formula, symmetry, method, result
orthorhombic In2Pd8Se, "Immm, orthorhombic", r²SCAN, plasma frequency 3.99 eV; rms Fermi velocity 5.00 ×10⁵ m/s; resistivity times mean free path 16.3 ×10⁻¹⁶ Ω m²; lowest plasma frequency 3.32 eV; highest plasma frequency 4.80 eV; resistivity times mean free path along best axis 10.8 ×10⁻¹⁶ Ω m²
orthorhombic Pd2Y3Si3, "Cmcm, orthorhombic", r²SCAN, plasma frequency 2.58 eV; rms Fermi velocity 4.04 ×10⁵ m/s; resistivity times mean free path 32.6 ×10⁻¹⁶ Ω m²; lowest plasma frequency 1.57 eV; highest plasma frequency 3.04 eV; resistivity times mean free path along best axis 25.1 ×10⁻¹⁶ Ω m²
cubic PtMg, "Pm-3m, cubic", r²SCAN, plasma frequency 7.54 eV; rms Fermi velocity 8.56 ×10⁵ m/s; resistivity times mean free path 7.96 ×10⁻¹⁶ Ω m²
hexagonal Sn3PdLa3Ge2, "P-62m, hexagonal", r²SCAN, plasma frequency 3.10 eV; rms Fermi velocity 4.51 ×10⁵ m/s; resistivity times mean free path 25.3 ×10⁻¹⁶ Ω m²; lowest plasma frequency 2.10 eV; highest plasma frequency 3.49 eV; resistivity times mean free path along best axis 20.6 ×10⁻¹⁶ Ω m²
monoclinic CoFe6, "C2/m, monoclinic", r²SCAN, plasma frequency 6.20 eV; rms Fermi velocity 5.51 ×10⁵ m/s; resistivity times mean free path 9.22 ×10⁻¹⁶ Ω m²; lowest plasma frequency 5.96 eV; highest plasma frequency 6.39 eV; resistivity times mean free path along best axis 7.78 ×10⁻¹⁶ Ω m²
orthorhombic GaZn6Ag5, "Immm, orthorhombic", r²SCAN, plasma frequency 7.51 eV; rms Fermi velocity 12.5 ×10⁵ m/s; resistivity times mean free path 11.3 ×10⁻¹⁶ Ω m²; lowest plasma frequency 6.63 eV; highest plasma frequency 8.22 eV; resistivity times mean free path along best axis 9.74 ×10⁻¹⁶ Ω m²
orthorhombic PaInCoS3, "Cmcm, orthorhombic", r²SCAN, plasma frequency 0.88 eV; rms Fermi velocity 1.73 ×10⁵ m/s; resistivity times mean free path 120 ×10⁻¹⁶ Ω m²; lowest plasma frequency 0.28 eV; highest plasma frequency 1.39 eV; resistivity times mean free path along best axis 50.3 ×10⁻¹⁶ Ω m²
orthorhombic Al5Sr4Si6, "Cmc21, orthorhombic", r²SCAN, plasma frequency 2.39 eV; rms Fermi velocity 4.34 ×10⁵ m/s; resistivity times mean free path 42.4 ×10⁻¹⁶ Ω m²; lowest plasma frequency 1.49 eV; highest plasma frequency 3.52 eV; resistivity times mean free path along best axis 22.9 ×10⁻¹⁶ Ω m²